Crystal  Method  Remark  Result
Cr3Ir on amorphous Al2O3  r2SCAN with HSE06 band edges  a learned potential made the glass; doubtful  p-SBH 4.021 eV
4H-SiC–amorphous Al0.6Mg0.4O1.3 interface  r2SCAN with hybrid band edges  a learned potential made the glass  valence-edge offset (barrier for holes) 2.764 eV
Sr3Ni on an amorphous SiO2 substrate  r2SCAN with HSE06 band edges  a learned potential made the glass; doubtful  p-SBH 6.383 eV
amorphous In2Zn2O5 on GaN  r2SCAN with hybrid band edges  a learned potential made the glass  valence-edge offset (barrier for holes) 0.862 eV